Simulation summary

SiCl<sub>4</sub> (tetrachlorosilane) (I-42m, tetragonal) | AFQMC | cohesive energy: 3.489 eV/atom
Al3BP4 (Pmm2) | AFQMC | cohesive energy: 4.398 eV/atom
Rb<sub>2</sub>HSeI (P2<sub>1</sub>/m, monoclinic) | AFQMC | cohesive energy: 2.770 eV/atom
Sr<sub>3</sub>AsP (P3m1, trigonal) | AFQMC | cohesive energy: 3.486 eV/atom
CaMg2PAs (Cm) | AFQMC | cohesive energy: 3.403 eV/atom
PbCaS<sub>2</sub> (R-3m, rhombohedral) | AFQMC | cohesive energy: 4.324 eV/atom
Sr<sub>2</sub>TeBr<sub>2</sub> (P-3m1, trigonal) | AFQMC | cohesive energy: 3.969 eV/atom
wurtzite cadmium(II) telluride (P6<sub>3</sub>mc, hexagonal) | AFQMC | cohesive energy: 2.278 eV/atom [lab value: CdTe (F-43m): cohesive energy 96 kcal/mol (four-coordinate structure)]
wurtzite gallium(III) arsenide | AFQMC | cohesive energy: 3.388 eV/atom [lab value: GaAs (F-43m): cohesive energy 3.18 eV per atom]
SrMg3O4 (Pm-3m) | AFQMC | cohesive energy: 4.829 eV/atom
Ba<sub>2</sub>SeS<sub>2</sub> (C2/m, monoclinic) | AFQMC | cohesive energy: 4.351 eV/atom
NaN3 (I4/mcm) | AFQMC | cohesive energy: 3.934 eV/atom
K4SeS3 (P3m1) | AFQMC | cohesive energy: 2.985 eV/atom
BiSbTe<sub>2</sub>I<sub>2</sub> (Pm, monoclinic) | AFQMC | cohesive energy: 2.488 eV/atom
MgHgS<sub>2</sub> (Cm, monoclinic) | AFQMC | cohesive energy: 2.978 eV/atom
CaP<sub>3</sub> (calcium triphosphide) (C2/m, monoclinic) | AFQMC | cohesive energy: 3.767 eV/atom
BeCN<sub>2</sub> (I-4m2, tetragonal) | AFQMC | cohesive energy: 5.684 eV/atom
MgBeZnTe3 (P3m1) | AFQMC | cohesive energy: 2.926 eV/atom
LiKSO<sub>4</sub> (I-4, tetragonal) | AFQMC | cohesive energy: 4.387 eV/atom
AgAlS<sub>2</sub> (silver aluminum disulfide) (R-3m, rhombohedral) | AFQMC | cohesive energy: 4.006 eV/atom
K<sub>2</sub>SiH<sub>6</sub> (potassium hexahydridosilicate) (Fm-3m, cubic) | AFQMC | cohesive energy: 2.525 eV/atom
BiPSe<sub>2</sub>I<sub>2</sub> (Pm, monoclinic) | AFQMC | cohesive energy: 2.567 eV/atom
Sr<sub>2</sub>AlO<sub>3</sub>H (I4mm, tetragonal) | AFQMC | cohesive energy: 5.192 eV/atom
H<sub>4</sub>PF (P-43m, cubic) | AFQMC | cohesive energy: 2.796 eV/atom